Calculated properties

formula  method  bulk modulus B [GPa]
C1b MnPtSn  r²SCAN  115